First-principles data

RPBE-D3//r2SCAN+rVV10 predicts that Ti(OiPr)4 adsorbed on fluorinated β-Ga2O3(010), with 2.9 terminal F and 8.7 bridging F per nm² (coverage 0.49 × 10¹⁴ cm⁻², molecular state) (remark: not checked against measurements; the surface is metastable, as it has a lower form) has an Ead (negative values indicate attraction to the surface) of -2.37 eV.
DFT (r2SCAN) gives the Se_Si–Se_Si pair in c-Si (total spin moment of 1 μB in the +1 charge state and 0 μB in the 0 charge state) (remark: depends on the cell's size; such values missed their lab check) an emission bandwidth at 0 K for electron capture by a center of charge +1 of 0.04 eV and a full width at half maximum of the emission band at 0 K for hole capture at charge 0 of 0.04 eV.
PBE0-D3(BJ)//ωB97X-D3(BJ) predicts that the pre-reactive complex for gas-phase ligand exchange between Ti(CH3)Cl3 and AlH3 to form TiHCl3 and AlH2(CH3) (spin multiplicity 1) (remark: not checked against measurements) has a H − H(separated reactants) at 298 K of -88.6 kJ mol⁻¹.
DFT (PBEsol) predicts that Pt_6 on clean TiN(100) (no reaction with the surface) (remark: the same calculation in r2SCAN+rVV10 missed its lab check; a larger cell may hold a lower, longer shape) has an energy of the heaped or upright form less the flat-lying form of -0.89 eV.